Q: What does r²SCAN give for strontium hexaboride in Pm-3m, cubic?
A: The bulk elastic modulus is 153 GPa.

Q: What does PET-MAD-S 1.6 (machine-learned potential) give for InMoIr2 in P4/mmm?
A: The bulk elastic modulus is 208 GPa.

Task: estimate the MACE-MPA-0 (machine-learned potential) result for Nb5RuGe2 in P-4m2.
Answer: bulk elastic modulus 198 GPa

Q: What does GGA-PBEsol give for Sr2MnWO6 in P21/c (remark: not the ground state)?
A: The bulk elastic modulus is 119 GPa.

Q: What does r²SCAN give for Cu2NiSn in P4/nmm?
A: The bulk elastic modulus is 145 GPa.

Task: estimate the HSE06 result for Ta6VCrMn8 in I4/mmm.
Answer: bulk elastic modulus 259 GPa

Task: estimate the PET-MAD-S 1.6 (machine-learned potential) result for intermetallic Pd3Sn4 in R-3m, rhombohedral.
Answer: bulk elastic modulus 94 GPa

Q: What does MACE-MPA-0 (machine-learned potential) give for intermetallic Mn14CrCo in P4/mmm, tetragonal?
A: The bulk elastic modulus is 115 GPa.

Task: estimate the r²SCAN result for Ni2CoAl3 in P3m1.
Answer: bulk elastic modulus 140 GPa

Q: What does GGA-PBEsol give for magnesium tin boride (MgSnB4) in P6/mmm, hexagonal?
A: The bulk elastic modulus is 121 GPa.

Q: What does SevenNet-l3i5 (machine-learned potential) give for La4BiSe2S in Fmmm?
A: The bulk elastic modulus is 68 GPa.

Task: estimate the MACE-MPA-0 (machine-learned potential) result for CaZnCdWO6 in R3, rhombohedral.
Answer: bulk elastic modulus 110 GPa

Task: estimate the GGA-PBEsol result for NaCl-type chromium monocarbide.
Answer: bulk elastic modulus 267 GPa

Q: What does r²SCAN give for calcium indium antimonide (CaIn2Sb) in P4/mmm, tetragonal?
A: The bulk elastic modulus is 38 GPa.

Task: estimate the MACE-MPA-0 (machine-learned potential) result for indium gallium nitride (In3Ga2N5) in I-4m2, tetragonal.
Answer: bulk elastic modulus 122 GPa

Task: estimate the CHGNet 0.3.0 (machine-learned potential) result for gadolinium manganese oxide (Gd2Mn2O7) in C2/m, monoclinic (remark: doubtful: it relaxed to a cell whose proportions differ from the given one's by over 8%).
Answer: bulk elastic modulus 90 GPa